Simulation summary

* gas-phase ion-pair formation e⁻ + InH2(OSiMe3) → InH2⁺ + OSiMe3⁻ + e⁻: B2GP-PLYP-D3(BJ)//ωB97X-D3(BJ) (remark: not checked against measurements) thermochemical threshold at 0 K 7.93 eV
* the gas-phase reaction MoO2I2 → MoO2I + I: r2SCAN-D4//PBE0-D3(BJ) bond dissociation energy at 298 K (as an enthalpy) 292.5 kJ/mol
* clean Ru(0001) surface, reaction HfCp(NMe2)3 → Hf(C5H5)(NMe2)2* + NMe2* (HfCp(NMe2)3 = (cyclopentadienyl)tris(dimethylamido)hafnium) at a full inhibitor layer of 1,2,4-triazole (bound by triazole → C2H3N3*; 3.8 per nm²), less one molecule per cell,, supercell area of 1.57 nm²: r2SCAN+rVV10 (remark: an unconfirmed saddle) r‡(Hf–N) for the reacting atoms 3.57 angstrom, r‡(N–Ru) for the reacting atoms 2.02 angstrom
* Pca2_1 HfO₂ (001) slab in vacuum (6 cation layers), polar axis c, 1×2 cell, with 2 × (OH⁻ added on the positive face and H⁺ added on the negative face), doped with 1 La for Hf and 1 F for O per 52 Å² cell, dopants in the outermost cation layer at the polarization's negative face: r2SCAN+rVV10 (remark: this method missed its lab check) segregation energy relative to the film center (negative if favorable) -2.103 eV per La